We ran r2SCAN meta-GGA on monoclinic K3CeF7 in Cm and found that its K 3p orbital occupancy per atom is 6.0, its occupied K 3p band centre relative to the VBM is -9.19 eV, its Ce 5d orbital occupancy per atom is 1.2, its occupied Ce 5d band centre relative to the VBM is -1.80 eV, its Ce 4f orbital occupancy per atom is 0.8 and its occupied Ce 4f band centre relative to the VBM is -0.84 eV.
We ran r2SCAN+rVV10 on triclinic C32H26CrN6S8 in P-1 and found that its N 2p orbital occupancy per atom is 3.6, its occupied N 2p band centre relative to the VBM is -4.96 eV, its H 1s orbital occupancy per atom is 0.6, its occupied H 1s band centre relative to the VBM is -6.44 eV, its Cr 3d orbital occupancy per atom is 4.3 and its occupied Cr 3d band centre relative to the VBM is -3.25 eV.